Calculated properties

When CsRbNaScF6 in F-43m is calculated with LDA, the Voigt–Reuss–Hill shear modulus is 30.34 GPa, the Hill Young's modulus E$_{H}$ is 76.36 GPa and the mixing energy relative to Rb$_{2}$NaScF$_{6}$ and Cs$_{2}$NaScF$_{6}$ in the Fm-3m structure is 3.310 meV atom⁻¹.
We ran GGA-PBEsol on InGaAl2PAs3 in Amm2 and found that its Voigt–Reuss–Hill shear modulus is 37.18 GPa, its Hill Young's modulus E$_{H}$ is 94.61 GPa and its mixing energy relative to Ga$_{2}$Al$_{2}$PAs$_{3}$ and In$_{2}$Al$_{2}$PAs$_{3}$ in the Amm2 structure is 21.82 meV atom⁻¹.
We ran PET-MAD-S 1.6 (machine-learned potential) on GaAuS3 in Cc and found that its Voigt–Reuss–Hill shear modulus is 19.90 GPa, its Hill Young's modulus E$_{H}$ is 49.31 GPa, its highest zone-center phonon frequency of the computed cell is 353.2 cm⁻¹, its VRH Poisson's ratio is 0.239, its longitudinal acoustic velocity (polycrystalline average) is 3.236 km s⁻¹ and its aggregate shear-wave velocity V$_{S}$ is 1.895 km s⁻¹.
Experimentally, In2O3 (phase not stated) has a Young's modulus of 160.03 GPa (film, 298 K, crystallised by plasma bombardment at -800 V bias, on glass, 30 nm indentation depth, nanoindentation). We ran GGA-PBE on corundum-type In$_{2}$O$_{3}$ in R-3c, No. 167 and found that its Voigt–Reuss–Hill shear modulus is 59.59 GPa, its Hill Young's modulus E$_{H}$ is 157.9 GPa, its second-order elastic constant C$_{11}$ is 257.4 GPa, its second-order elastic constant C$_{12}$ is 133.0 GPa, its second-order elastic constant C$_{13}$ is 99.44 GPa and its second-order elastic constant C$_{33}$ is 197.8 GPa.